Q: What does ωB97X-D3(BJ) give for the abstraction Al(C$_2$H$_5$)$_3$(g) + NH$_2$(g) → Al(CH$_3$CH)(C$_2$H$_5$)$_2$(g) + NH$_3$(g)?
A: The Hirshfeld charge q(Al) in the first product is 0.53 e, the length of the new nitrogen–hydrogen bond in the second reaction product is 1.01 angstrom, the Mayer bond order of the new N-H bond in the second product is 1.00 and the Hirshfeld charge of the nitrogen atom in the second product is -0.33 e.